Ge6Si5Sn (space group C222) / GFN1-xTB (tight binding) / effective mass of electrons: 0.28 m0
C9H5F3MoO3 (space group P1) / optB86b-vdW (remark: doubtful) / effective mass of electrons: 8.56 m0
KLaO6SnZr (space group I-4), under biaxial strain of +2% in the (110) plane, other dimensions fixed / DFT-PBEsol (remark: doubtful) / effective mass of electrons: 0.65 m0
Ag2RaS4Si (space group I222) / DFT-PBEsol / effective mass of electrons: 0.25 m0
SO2 (sulfur(IV) oxide) (space group Aea2), uniaxial strain ∥ [010]: +2%, transverse dimensions constant / PBEsol+D3(BJ) / effective mass of electrons: 1.91 m0
Sr2AlNbO6 (space group Fm-3m), +3% biaxial strain in the (001) plane / LAK / effective mass of electrons: 1.03 m0
Ba3CdO4 (space group Cmmm), on the lattice of Ba3SrO4 / TPSS / effective mass of electrons: 0.31 m0
C10H9IN2O (space group P-1) / rVV10 (remark: doubtful) / effective mass of electrons: 2.76 m0
HfIn3Sc3Se8 (space group R-3m) / BEEF-vdW / effective mass of electrons: 0.59 m0
Ba3F8O6PbW2 (space group P1), lattice parameters set to Ba3CaW2O6F8 values / DFT (LDA) (remark: doubtful) / effective mass of electrons: 2.36 m0
CaCl6InPbTl (space group R3) / hybrid DFT (HSE06) (remark: doubtful) / effective mass of electrons: 1.21 m0
BaFSbSe2 (space group P2_1/c) / rVV10 / effective mass of electrons: 0.41 m0
C2H8N2 (space group P2_1/c), under 1 GPa pressure / HSE06+D3 / effective mass of electrons: 0.62 m0
chalcopyrite CdSnP2 (space group I-42d), +5.4% shear strain between [110] and [001] / rSCAN / effective mass of electrons: 0.07 m0 [experiment: unstrained CdSnP2 (I-42d): electron mass 0.035 m_e (density-of-states)]
CdMg3O4 (space group Pmm2) / DFT (LDA) / effective mass of electrons: 0.30 m0
C3H9ClSi (space group P2_1/m), under biaxial strain of +3% in the (100) plane, other dimensions fixed / rVV10 / effective mass of electrons: 0.54 m0